Simulation summary

Sc4InN2S (space group No. 187) by LAK => formation energy -1.64 eV/atom
TaNbCu3Al3 (space group P4mm) by LDA => formation energy -0.06 eV/atom
chalcopyrite MgSnP2, +1.2% [110] uniaxial strain by r²SCAN (remark: without LO-TO splitting) => highest optical phonon frequency at Γ 361 cm-1
Zn2AlNO2 (space group No. 36) by r²SCAN => mean atomic volume 11.3 Å³/atom